- Co2ZrSi2 in I4/mmm, Sb substituting for Si, 1 in 10: PBE electronic DOS in a window of about ±0.4 eV centered on the Fermi energy 0.606 states/eV per atom
- trigonal WNb<sub>2</sub>CN<sub>2</sub> in P3m1, S atom occupying a N lattice site (S<sub>N</sub>) (next to 6 Nb), 1 of 8 replaced: PW91 electronic DOS in a window of about ±0.4 eV centered on the Fermi energy 0.149 states/eV per atom
- CrW3C2N2 in Fmm2, under -2.4% of biaxial strain in the (001) plane (on the ordered crystal's own axes): r2SCAN electronic DOS in a window of about ±0.4 eV centered on the Fermi energy 0.346 states/eV per atom
- tetragonal Pd<sub>2</sub>SrGe<sub>2</sub> in I4/mmm, As atom occupying a Ge lattice site (As<sub>Ge</sub>), As doping level: 25%: optB88-vdW electronic DOS in a window of about ±0.4 eV centered on the Fermi energy 0.533 states/eV per atom